monoclinic ZnMgGeO4 [C2/m, monoclinic], O-site N (NO) (site 1 of 3), N doping level: 12.5% by r2SCAN -> net spin magnetic moment per cell 1 μ_B, largest single-site spin moment (m_max) 0.466 μ_B
InGa2AlO6 [R3], neutral Al vacancy, 40-atom cell by r2SCAN -> net spin magnetic moment per cell 3 μ_B, largest single-site spin moment (m_max) 0.525 μ_B
tetragonal scheelite KO4I, neutral I vacancy defect (VI), supercell of 24 atoms by PBE (remark: doubtful: the moment doesn't fit the electron count, so bands are partly filled on this k-mesh) -> net spin magnetic moment per cell 3.23 μ_B, largest single-site spin moment (m_max) 0.721 μ_B
GaAl3PAs3 [Pm], neutral As vacancy (next to 3 Al and 1 Ga), 32-atom cell by HSE06 -> net spin magnetic moment per cell 1 μ_B, largest single-site spin moment (m_max) 0.118 μ_B
trigonal ordered In0.75Al0.25N [P3m1, trigonal], neutral N self-interstitial (N_i), supercell of 32 atoms by LDA -> net spin magnetic moment per cell 1.062 μ_B, largest single-site spin moment (m_max) 0.537 μ_B
trigonal AlIn2Sb2As [P3m1, trigonal], In-site Cd (CdIn) (next to 3 As and 1 Sb), Cd doping level: 25% by PBE+D3(BJ) (remark: doubtful) -> net spin magnetic moment per cell 0.000 μ_B, largest single-site spin moment (m_max) 0.000 μ_B
SnGe2Si3N8 [Pm], Sb substituting for Ge (site 1 of 2), 1 in 4 by PBEsol (remark: doubtful) -> net spin magnetic moment per cell 0.333 μ_B, largest single-site spin moment (m_max) 0.060 μ_B
C, substitutional F impurity (FC) in a sheet, site fraction 1/32 by HSE06 (remark: doubtful) -> net spin magnetic moment per cell 0.000 μ_B, largest single-site spin moment (m_max) 0.000 μ_B
rhombohedral CsIO3 [R3m, rhombohedral], neutral I self-interstitial (I_i), supercell of 35 atoms by PBEsol -> net spin magnetic moment per cell 1 μ_B, largest single-site spin moment (m_max) 0.328 μ_B
In2Si2O7 [C2/m], neutral Si vacancy, 33-atom cell by PBE -> net spin magnetic moment per cell 4 μ_B, largest single-site spin moment (m_max) 0.821 μ_B
trigonal VMoSeTe3 [P3m1, trigonal], neutral vanadium vacancy defect (Va_V), supercell of 24 atoms by rev-vdW-DF2 (remark: doubtful) -> net spin magnetic moment per cell 0.000 μ_B
monoclinic ordered Ga0.25Al0.75N [Pm, monoclinic], N-site O (ON) (site 1 of 4), site fraction 1/16 by PBE -> net spin magnetic moment per cell 0.968 μ_B, largest single-site spin moment (m_max) 0.247 μ_B